Computed values

* freestanding (101)-oriented tetragonal Hf<sub>0.5</sub>Zr<sub>0.5</sub>O<sub>2</sub> (P42/nmc) thin film with a thickness of 6 cation layers, indexed on a 3.6 × 3.6 × 5.2 Å cell, Hf and Zr in alternate planes, bare, doped with 1 Ta for Hf and 1 N for O per 45 Å² cell, dopants in the middle layers: one-shot HSE06 on r2SCAN+rVV10 orbitals and geometries (remark: not checked against measurements; the doped film is only metastable; the k-mesh can miss a band edge) ionisation energy (mean of both faces) 7.84 eV, electron affinity (mean of both faces) 2.46 eV, computed band gap (counting any surface states) 5.37 eV
* 6-cation-layer unsupported (101) slab of anatase TiO<sub>2</sub> (space group I41/amd), 2×1 cell, bare faces, 2 indium in place of titanium and 1 oxygen vacancy per 39 Å² cell, dopants in the first cation layer from the surface: one-shot HSE06 on r2SCAN+rVV10 orbitals and geometries (remark: not checked against measurements; the k-mesh can miss a band edge) ionisation energy (face near the dopants) 7.79 eV, ionisation energy (far face) 8.38 eV
* isolated slab of 7 cation layers cleaved from bulk α-Al<sub>2</sub>O<sub>3</sub> (corundum, R-3c) along the (0001) plane, indexed on a 4.8 × 4.8 × 13.0 Å cell, 2×2 cell, bare, doped with 2 N for O and 1 O vacancy per 78 Å² cell, dopants in the second cation layer: r2SCAN+rVV10 (remark: not checked against measurements; includes a move of the O vacancy to the surface; the k-mesh can miss a band edge) ionisation energy (face near the dopants) 6.24 eV, ionisation energy (far face) 5.35 eV, electron affinity (face near the dopants) 2.34 eV, electron affinity (far face) 1.45 eV, computed band gap (counting any surface states) 3.90 eV
* freestanding (101)-oriented tetragonal HfO<sub>2</sub> (P42/nmc) thin film with a thickness of 5 cation layers, indexed to lattice parameters 3.6, 3.6 and 5.2 Å, peroxo groups on both faces, from 4 added O per 45 Å² cell on each: r2SCAN+rVV10 (remark: not checked against measurements; it may have no barrier to the lower form; only metastable; the k-mesh can miss a band edge) ionisation energy (mean of both faces) 7.73 eV, electron affinity (mean of both faces) 4.14 eV